DFT results

1. gaseous niobium pentafluoride (NbF5), Nb atom (bonded to 5 F), free molecule: all-electron r2SCAN ΔSCF on r2SCAN+rVV10 geometries (remark: its lab check passed, but lacked some of these elements; less sure for a transition metal in a compound) ΔBE(Nb 3d5/2) vs. gas-phase NbCl5 (reference Nb bonded to 5 Cl) 2.28 eV